[hybrid DFT (HSE06)] YPd6Sb4 (P-6m2): density of electronic states g(E) within roughly 0.4 eV on either side of the Fermi level = 0.332 states/eV per atom
[DFT (PBEsol)] (110) tetragonal BeCN2 surface (I-42d, tetragonal), 13.6 Å thick film: electron affinity = 2.5 eV
[GAM] orthorhombic AlVO4 (aluminium orthovanadate) (Cmcm, orthorhombic): ΔHf = -2.1 eV/atom
[DFT (PBEsol)] monoclinic Sr2Sn3O8 (C2/m, monoclinic): calculated VBM–CBM gap = 2.4 eV
[DFT (PBEsol)] rhombohedral V3Mo4 (R-3, rhombohedral): density of electronic states g(E) within roughly 0.4 eV on either side of the Fermi level = 0.724 states/eV per atom
[DFT (PBEsol)] (10-10) rhombohedral PdRuF6 surface (R-3, rhombohedral), 7.2 Å thick film: average distance from each atom to its closest neighbor = 1.899 Å, slab thickness d between the centres of the outermost atoms = 6.572 Å, shortest interatomic distance = 1.825 Å
[DFT (PBEsol)] tetragonal La2ScAg (P4mm, tetragonal), neutral Ag monovacancy, 32-atom host supercell: density of electronic states g(E) within roughly 0.4 eV on either side of the Fermi level = 1.371 states/eV per atom
[DFT (r2SCAN)] hexagonal Nb4InGaC2 (P-6m2, hexagonal): density of electronic states g(E) within roughly 0.4 eV on either side of the Fermi level = 0.402 states/eV per atom